| Crystal | Symmetry | System | Theory | Remark | Result |
|---|---|---|---|---|---|
| β-Ga2O3 | - | Ca_{Ga} defect, charge 0, spin 1/2, on the Ga site with 6 O at a mean 2.00 Å, about C1 symmetry, nucleus: O with 2 Ga at 1.91 to 2.07 Å and 1 Ca at 2.32 Å, with the most spin | r2SCAN on HSE06 geometries | in a test radical the isotropic part was over 25% off the all-electron value | isotropic ¹⁷O HFCC -90.7 MHz; electron–nuclear dipolar coupling constant T for ¹⁷O (A∥ = A_iso + 2T) -107 MHz |
| tetragonal GeO2 | - | Ni_{Ge} defect, charge -1, spin 1/2, about D2h symmetry, nucleus: O with 2 Ge at 1.85 to 1.88 Å and 1 Ni at 1.88 Å, 1.88 Å from the atom with the most spin, mean of 4 alike | DD-PBE0 on HSE06 geometries | - | isotropic ¹⁷O HFCC -12.4 MHz; electron–nuclear dipolar coupling constant T for ¹⁷O (A∥ = A_iso + 2T) 0.91 MHz; ¹⁷O C_Q 8.98 MHz; Voronoi atomic spin population ρ -0.014 electrons |
| monoclinic ZrO2 | - | (Ca_{Zr} + v_{O}) complex, charge +1, spin 1/2, on the O site with 3 Zr at a mean 2.09 Å, about C1 symmetry, nucleus: O with 4 Zr at 2.15 to 2.27 Å, 2.73 Å from the atom with the most spin | HSE | this charge is never the stable one | isotropic ¹⁷O HFCC -4.33 MHz; electron–nuclear dipolar coupling constant T for ¹⁷O (A∥ = A_iso + 2T) -3.78 MHz; ¹⁷O C_Q -0.83 MHz; asymmetry parameter η 0.61; Voronoi atomic spin population ρ 0.019 electrons; l = 0 projected spin population in the atom's PAW sphere 0.001 electrons |
| alpha-quartz SiO2 | P3_221 | (Al_{Si} + K_{i}) complex, charge +1, spin 1/2, about C1 symmetry, nucleus: O with 2 Si at 1.61 to 1.62 Å, 2.56 Å from the atom with the most spin | HSE | HSE06, which gave the structure, may spread the hole too far | isotropic ¹⁷O HFCC -11.8 MHz; electron–nuclear dipolar coupling constant T for ¹⁷O (A∥ = A_iso + 2T) -9.35 MHz; ¹⁷O C_Q -5.06 MHz; asymmetry parameter η 0.13; Voronoi atomic spin population ρ 0.051 electrons; l = 0 projected spin population in the atom's PAW sphere 0.002 electrons |
| monoclinic HfO2 | - | (Mg_{Hf} + Sc_{Hf}) complex, charge 0, spin 1/2, about C1 symmetry, nucleus: O with 1 O at 1.33 Å, 1 Mg at 2.28 Å and 1 Hf at 2.31 Å, 1.33 Å from the atom with the most spin | PBEsol on HSE06 geometries | - | isotropic ¹⁷O HFCC -17.8 MHz; electron–nuclear dipolar coupling constant T for ¹⁷O (A∥ = A_iso + 2T) -62.3 MHz; Voronoi atomic spin population ρ 0.361 electrons |
| MgO | Fm-3m | (F_{O} + Ga_{Mg}) complex, charge +1, spin 1/2, about C4v symmetry, nucleus: O with 1 Ga at 1.94 Å and 5 Mg at 2.15 Å, 1.94 Å from the atom with the most spin | HSE | this charge is never the stable one | isotropic ¹⁷O HFCC -29.4 MHz; electron–nuclear dipolar coupling constant T for ¹⁷O (A∥ = A_iso + 2T) -3.77 MHz; ¹⁷O C_Q -2.55 MHz; asymmetry parameter η 0.00; Voronoi atomic spin population ρ 0.021 electrons; l = 0 projected spin population in the atom's PAW sphere 0.003 electrons |
| ordered Hf0.5Zr0.5O2 | Pc | (La_{Hf} + N_{O}) complex, polar orthorhombic phase, Hf and Zr in alternate (001) planes, charge +1, spin 1/2, on the O site with 2 Hf and 2 Zr at a mean 2.19 Å, about C1 symmetry, nucleus: O with 1 N at 1.36 Å, 1 Hf at 2.27 Å and 2 Zr at 2.35 to 2.38 Å, 1.36 Å from the atom with the most spin | PBEsol on HSE06 geometries | this charge is never the stable one | isotropic ¹⁷O HFCC -10.2 MHz; electron–nuclear dipolar coupling constant T for ¹⁷O (A∥ = A_iso + 2T) -38.1 MHz; ¹⁷O C_Q -10.2 MHz; Voronoi atomic spin population ρ 0.228 electrons |
| α-Al2O3 | R-3c | (C_{O} + La_{Al}) complex, charge -1, spin 1/2, about C1 symmetry, nucleus: O with 4 Al at 1.84 to 2.04 Å, 2.68 Å from the atom with the most spin | r2SCAN on HSE06 geometries | in a test radical the isotropic part was over 25% off the all-electron value | isotropic ¹⁷O HFCC -24.7 MHz; electron–nuclear dipolar coupling constant T for ¹⁷O (A∥ = A_iso + 2T) -6.34 MHz |
| tetragonal TiSrO3 | I4/mcm | Ag_{Ti} defect, charge 0, spin 1/2, about C1 symmetry, nucleus: O with 1 Ti at 1.87 Å, 1 Ag at 2.10 Å and 3 Sr at 2.57 to 2.78 Å, 2.1 Å from the atom with the most spin | DD-PBE0 on HSE06 geometries | this charge is never the stable one; some of the distortion may be the host's own | isotropic ¹⁷O HFCC -80.1 MHz; electron–nuclear dipolar coupling constant T for ¹⁷O (A∥ = A_iso + 2T) -34.0 MHz; ¹⁷O C_Q -4.99 MHz; Voronoi atomic spin population ρ 0.208 electrons |
| HfSiO4 | I41/amd | F on O's site next to P on Si's site, charge +1, spin 1/2, about Cs symmetry, nucleus: O with 1 P at 1.54 Å and 2 Hf at 2.20 to 2.41 Å, 1.54 Å from the atom with the most spin, mean of 2 alike | r2SCAN on HSE06 geometries | this charge is never the stable one; in a test radical the isotropic part was over 25% off the all-electron value | isotropic ¹⁷O HFCC -40.2 MHz; electron–nuclear dipolar coupling constant T for ¹⁷O (A∥ = A_iso + 2T) -16.0 MHz |
| wurtzite ZnO | - | (Na_{Zn} + v_{O}) complex, charge 0, spin 1/2, about Cs symmetry, nucleus: O with 4 Zn at 1.94 to 1.99 Å, 1.94 Å from the atom with the most spin, mean of 2 alike | HSE | this charge is never the stable one | isotropic ¹⁷O HFCC -21.6 MHz; electron–nuclear dipolar coupling constant T for ¹⁷O (A∥ = A_iso + 2T) -4.11 MHz; ¹⁷O C_Q -0.82 MHz; asymmetry parameter η 0.16; Voronoi atomic spin population ρ 0.027 electrons; l = 0 projected spin population in the atom's PAW sphere 0.003 electrons |
| sinoite (Si2N2O) | - | (Al_{Si} + Al_{Si}) complex, charge -1, spin 1/2, about C1 symmetry, nucleus: O with 2 Si at 1.62 to 1.63 Å, 2.71 Å from the atom with the most spin | HSE | - | isotropic ¹⁷O HFCC -4.29 MHz; electron–nuclear dipolar coupling constant T for ¹⁷O (A∥ = A_iso + 2T) -4.66 MHz; ¹⁷O C_Q -5.26 MHz; asymmetry parameter η 0.18; Voronoi atomic spin population ρ 0.024 electrons; l = 0 projected spin population in the atom's PAW sphere 0.001 electrons |